Computed values

At the TASK level, Sb on Si's site with added H near the interface of nitrided SiO2 on the polar faces of 4H-SiC (3.1 Å into the 4H-SiC from interface 1, the Si face, (0001), of 4H-SiC against nitrided SiO2) (remark: one site in one model; its depth differs with its charge; the same calculation in HSE06 missed its lab check) shows a position of the +2/0 charge transition level relative to the valence-band maximum of 4H-SiC of 0.63 eV.